Computed values

* pristine (-111) facet of m-ZrO2, surface Zr atom (bonded to 6 O, and to O of the adsorbate; 1.3 Å below the adsorbate-free surface's top heavy atom) beside intact adsorbed EtOH, surface coverage 0.75 nm⁻²: PBEsol ΔSCF on r²SCAN+rVV10 geometries (remark: its lab check passed, but had no case like this; its calibration, in a metal, may not carry over; less sure for a transition metal in a compound) Zr 3d5/2 XPS peak position on a binding-energy scale zeroed at the adsorbate-free surface's vacuum level and calibrated with one measured line 186.46 eV